{"formula": "In3AlP2Sb2", "sg": "P3m1, trigonal", "xc": "DFT (LDA)", "formation enthalpy [eV/atom]": -0.13}
{"formula": "Ca4Ru", "sg": "Pm-3m, cubic", "xc": "SCAN", "remark": "doubtful: it includes the strain energy of another functional's geometry", "formation enthalpy [eV/atom]": 0.14}
{"formula": "V2Pt", "sg": "Fmmm, orthorhombic", "xc": "DFT (LDA)", "remark": "doubtful: it includes the strain energy of another functional's geometry", "formation enthalpy [eV/atom]": -0.32}
{"formula": "Mg4Se3Te", "sg": "Cm, monoclinic", "xc": "MACE-MPA-0 (machine-learned potential)", "formation enthalpy [eV/atom]": -1.16}
{"formula": "BaSr3SSe3", "sg": "Pmmm, orthorhombic", "xc": "r2SCAN+D3(BJ)-ATM", "formation enthalpy [eV/atom]": -2.42}
{"formula": "CuYTe2", "sg": "R3m", "xc": "DFT-r2SCAN", "formation enthalpy [eV/atom]": -0.80}
{"formula": "La2CoGe", "sg": "R3m, rhombohedral", "xc": "DFT-PBEsol", "formation enthalpy [eV/atom]": -0.45}
{"formula": "HfNbP2", "sg": "R3m, rhombohedral", "xc": "optPBE-vdW", "formation enthalpy [eV/atom]": -1.02}
{"formula": "Zn2As2O7", "sg": "C2/m, monoclinic", "xc": "DFT-PBEsol", "formation enthalpy [eV/atom]": -1.34}
{"formula": "LaAgSb", "sg": "P63/mmc, hexagonal", "xc": "DFT-HSE06", "formation enthalpy [eV/atom]": -0.89}
{"formula": "Hf2N2Te", "sg": "P63/mmc", "xc": "PET-OMAD-S (machine-learned potential)", "formation enthalpy [eV/atom]": -1.57}
{"formula": "Zn5SSe2Te2", "sg": "R3m", "xc": "DFT (LDA)", "remark": "doubtful: it includes the strain energy of another functional's geometry", "formation enthalpy [eV/atom]": -0.32}